C₈H₂O₄F₄·2H₂O [P2₁/c, monoclinic] was studied in r²SCAN+rVV10, where its electrons per atom (filled shells, C 2p) equals 2.2, its band centre from the valence band top (filled shells, C 2p) equals -5.65 eV, its electrons per atom (filled shells, H 1s) equals 0.4, its band centre from the valence band top (filled shells, H 1s) equals -7.50 eV, its electrons per atom (filled shells, O 2p) equals 4.8 and its band centre from the valence band top (filled shells, O 2p) equals -3.83 eV.
Within r²SCAN, KAgPO₄ [Pna2₁, orthorhombic] is found to have an electrons per atom (filled shells, K 3p) of 6.0, a band centre from the valence band top (filled shells, K 3p) of -11.62 eV, an electrons per atom (filled shells, Ag 4d) of 9.5, a band centre from the valence band top (filled shells, Ag 4d) of -2.85 eV, an electrons per atom (filled shells, P 3p) of 1.1 and a band centre from the valence band top (filled shells, P 3p) of -5.25 eV.
Ba₈RhAg₂ [C2/m, monoclinic] was studied in r²SCAN+rVV10, where its electrons per atom (filled shells, Ba 5p) equals 6.0, its band centre from the Fermi level (filled shells, Ba 5p) equals -14.45 eV, its electrons per atom (filled shells, Rh 4d) equals 9.1, its band centre from the Fermi level (filled shells, Rh 4d) equals -2.11 eV, its electrons per atom (filled shells, Ag 4d) equals 9.9 and its band centre from the Fermi level (filled shells, Ag 4d) equals -4.97 eV.
CrRhSe₄ [C2/m, monoclinic] was studied in r²SCAN+rVV10, where its electrons per atom (filled shells, Cr 3d) equals 4.8, its band centre from the Fermi level (filled shells, Cr 3d) equals -2.06 eV, its electrons per atom (filled shells, Rh 4d) equals 7.9, its band centre from the Fermi level (filled shells, Rh 4d) equals -2.68 eV, its electrons per atom (filled shells, Se 4p) equals 4.3 and its band centre from the Fermi level (filled shells, Se 4p) equals -3.05 eV.
CaPdAu₄ [F4̄3m, cubic] was studied in r²SCAN, where its electrons per atom (filled shells, Pd 4d) equals 9.7, its band centre from the Fermi level (filled shells, Pd 4d) equals -1.58 eV, its electrons per atom (filled shells, Au 5d) equals 9.7 and its band centre from the Fermi level (filled shells, Au 5d) equals -4.63 eV.
C₁₆H₁₃NO₃S₂ [P2₁, monoclinic] was studied in r²SCAN+rVV10, where its electrons per atom (filled shells, C 2p) equals 2.8, its band centre from the valence band top (filled shells, C 2p) equals -4.73 eV, its electrons per atom (filled shells, H 1s) equals 0.7, its band centre from the valence band top (filled shells, H 1s) equals -5.69 eV, its electrons per atom (filled shells, O 2p) equals 4.7 and its band centre from the valence band top (filled shells, O 2p) equals -3.63 eV.
Within r²SCAN+U, Cs₂TiF₅ [Pmmm, orthorhombic] is found to have an electrons per atom (filled shells, Cs 5p) of 6.0, a band centre from the valence band top (filled shells, Cs 5p) of -8.72 eV, an electrons per atom (filled shells, Ti 3d) of 2.0, a band centre from the valence band top (filled shells, Ti 3d) of -3.53 eV, an electrons per atom (filled shells, F 2p) of 5.7 and a band centre from the valence band top (filled shells, F 2p) of -5.35 eV.
AgBiOF₂ [Cmcm, orthorhombic] was studied in r²SCAN, where its electrons per atom (filled shells, O 2p) equals 5.0, its band centre from the valence band top (filled shells, O 2p) equals -3.43 eV, its electrons per atom (filled shells, F 2p) equals 5.6 and its band centre from the valence band top (filled shells, F 2p) equals -4.58 eV.
Within r²SCAN+rVV10, Cs₃Ge₂Cl₇ [I4/mmm, tetragonal] is found to have an electrons per atom (filled shells, Cs 5p) of 6.0, a band centre from the valence band top (filled shells, Cs 5p) of -8.45 eV, an electrons per atom (filled shells, Ge 4s) of 1.9, a band centre from the valence band top (filled shells, Ge 4s) of -6.93 eV, an electrons per atom (filled shells, Ge 4p) of 1.6 and an electrons per atom (filled shells, Cl 3p) of 5.5.
Within r²SCAN, LiSr3BiO6 [C2/c] is found to have an electrons per atom (filled shells, Bi 6s) of 0.9, a band centre from the valence band top (filled shells, Bi 6s) of -8.04 eV, an electrons per atom (filled shells, Bi 6p) of 1.1, a band centre from the valence band top (filled shells, Bi 6p) of -3.38 eV, an electrons per atom (filled shells, O 2p) of 5.2 and a band centre from the valence band top (filled shells, O 2p) of -1.30 eV.
K₂AgZnBr₅ [Cmc2₁, orthorhombic] was studied in r²SCAN+rVV10, where its electrons per atom (filled shells, Br 4p) equals 5.7 and its band centre from the valence band top (filled shells, Br 4p) equals -2.27 eV.
Within r²SCAN, Zr₂Ni₂AlSb [I4̄2d, tetragonal] is found to have an electrons per atom (filled shells, Sb 5s) of 1.5, a band centre from the valence band top (filled shells, Sb 5s) of -10.04 eV, an electrons per atom (filled shells, Sb 5p) of 3.7 and a band centre from the valence band top (filled shells, Sb 5p) of -3.33 eV.
AlZr₄Se₈ [F4̄3m, cubic] was studied in r²SCAN, where its electrons per atom (filled shells, Al 3p) equals 1.6, its electrons per atom (filled shells, Zr 4d) equals 2.8, its electrons per atom (filled shells, Se 4p) equals 4.6 and its band centre from the Fermi level (filled shells, Se 4p) equals -3.73 eV.
Within r²SCAN, Pu₃PtIn₃Ge₂ [P6̄2m, hexagonal] is found to have an electrons per atom (filled shells, In 5s) of 0.9, a band centre from the Fermi level (filled shells, In 5s) of -6.25 eV, an electrons per atom (filled shells, In 5p) of 1.9, a band centre from the Fermi level (filled shells, In 5p) of -3.39 eV, an electrons per atom (filled shells, Ge 4s) of 1.2 and a band centre from the Fermi level (filled shells, Ge 4s) of -8.73 eV.
Within r²SCAN, NbReSi [P-62m] is found to have an electrons per atom (filled shells, Nb 4d) of 4.3, a band centre from the Fermi level (filled shells, Nb 4d) of -3.51 eV, an electrons per atom (filled shells, Re 5d) of 6.1, a band centre from the Fermi level (filled shells, Re 5d) of -3.51 eV, an electrons per atom (filled shells, Si 3p) of 2.8 and a band centre from the Fermi level (filled shells, Si 3p) of -4.86 eV.
BaPbCd2F8 [I-4m2] was studied in r²SCAN, where its electrons per atom (filled shells, Ba 5p) equals 5.9, its band centre from the valence band top (filled shells, Ba 5p) equals -9.53 eV, its electrons per atom (filled shells, Pb 6s) equals 1.9, its band centre from the valence band top (filled shells, Pb 6s) equals -4.34 eV, its electrons per atom (filled shells, Pb 6p) equals 0.7 and its band centre from the valence band top (filled shells, Pb 6p) equals -3.26 eV.
Within r²SCAN+U, V₃O₅F [P2₁, monoclinic] is found to have an electrons per atom (filled shells, V 3d) of 3.0, a band centre from the Fermi level (filled shells, V 3d) of -3.57 eV, an electrons per atom (filled shells, O 2p) of 4.9, a band centre from the Fermi level (filled shells, O 2p) of -4.52 eV, an electrons per atom (filled shells, F 2p) of 5.6 and a band centre from the Fermi level (filled shells, F 2p) of -6.51 eV.
Within r²SCAN, Ti₃Nb₂Sn [Cmmm, orthorhombic] is found to have an electrons per atom (filled shells, Ti 3d) of 2.8, a band centre from the Fermi level (filled shells, Ti 3d) of -1.23 eV, an electrons per atom (filled shells, Nb 4d) of 4.5, a band centre from the Fermi level (filled shells, Nb 4d) of -1.36 eV, an electrons per atom (filled shells, Sn 5s) of 1.3 and a band centre from the Fermi level (filled shells, Sn 5s) of -8.05 eV.
Within r²SCAN, Ca₃RhGe₃ [Cmcm, orthorhombic] is found to have an electrons per atom (filled shells, Rh 4d) of 8.5, a band centre from the Fermi level (filled shells, Rh 4d) of -2.20 eV, an electrons per atom (filled shells, Ge 4s) of 1.5, a band centre from the Fermi level (filled shells, Ge 4s) of -8.42 eV, an electrons per atom (filled shells, Ge 4p) of 3.5 and a band centre from the Fermi level (filled shells, Ge 4p) of -2.33 eV.
Au₈SnSb₆ [P1̄, triclinic] was studied in r²SCAN, where its electrons per atom (filled shells, Au 5d) equals 9.7, its band centre from the Fermi level (filled shells, Au 5d) equals -4.72 eV, its electrons per atom (filled shells, Sn 5s) equals 1.7, its band centre from the Fermi level (filled shells, Sn 5s) equals -7.06 eV, its electrons per atom (filled shells, Sn 5p) equals 2.6 and its band centre from the Fermi level (filled shells, Sn 5p) equals -3.91 eV.
Within r²SCAN+rVV10, Rb₂AgAlSb₂ [Ibam, orthorhombic] is found to have an electrons per atom (filled shells, Rb 4p) of 6.0, a band centre from the valence band top (filled shells, Rb 4p) of -12.26 eV, an electrons per atom (filled shells, Ag 4d) of 9.9, a band centre from the valence band top (filled shells, Ag 4d) of -4.27 eV, an electrons per atom (filled shells, Al 3p) of 2.0 and an electrons per atom (filled shells, Sb 5s) of 1.6.
Within r²SCAN+U+rVV10, Rb₂MgVBr₆ [R3̄m, rhombohedral] is found to have an electrons per atom (filled shells, Rb 4p) of 6.0, a band centre from the valence band top (filled shells, Rb 4p) of -10.62 eV, an electrons per atom (filled shells, V 3d) of 3.7, a band centre from the valence band top (filled shells, V 3d) of -0.89 eV, an electrons per atom (filled shells, Br 4p) of 5.7 and a band centre from the valence band top (filled shells, Br 4p) of -2.75 eV.
C₁₆H₁₈Cu₃N₂O₁₈P₄ [P1̄, triclinic] was studied in r²SCAN+rVV10, where its electrons per atom (filled shells, N 2p) equals 3.4, its band centre from the valence band top (filled shells, N 2p) equals -7.00 eV, its electrons per atom (filled shells, H 1s) equals 0.6, its band centre from the valence band top (filled shells, H 1s) equals -6.34 eV, its electrons per atom (filled shells, Cu 3d) equals 9.2 and its band centre from the valence band top (filled shells, Cu 3d) equals -1.90 eV.
Sc₅PdPt₄ [P4/mmm, tetragonal] was studied in r²SCAN, where its electrons per atom (filled shells, Sc 3d) equals 1.8, its band centre from the Fermi level (filled shells, Sc 3d) equals -2.98 eV, its electrons per atom (filled shells, Pd 4d) equals 9.3, its band centre from the Fermi level (filled shells, Pd 4d) equals -3.59 eV, its electrons per atom (filled shells, Pt 5d) equals 9.0 and its band centre from the Fermi level (filled shells, Pt 5d) equals -3.87 eV.